First-principles data

HgW6O18 in P6 by HSE06 hybrid DFT → calculated minimum direct band gap 1.18 eV
Cs2K4Pd3C6 in C2/m by r2SCAN meta-GGA → r2SCAN-BTE κl ∥ a at room temperature 0.84 W/(m·K), BTE-calculated b-direction phonon thermal conductivity κph at room temperature in r2SCAN 1.05 W/(m·K), lattice thermal conductivity along [001] at room temperature obtained by solving the BTE with r2SCAN force constants 9.57 W/(m·K), r2SCAN BTE mean free path Λ50 at 50% thermal conductivity accumulation at room temperature 13.7 nm, isotopically pure average lattice thermal conductivity at room temperature (r2SCAN, BTE) 3.99 W/(m·K), four-phonon contribution to the total scattering rate of heat-carrying phonons at room temperature (BTE, r2SCAN) 14.4 %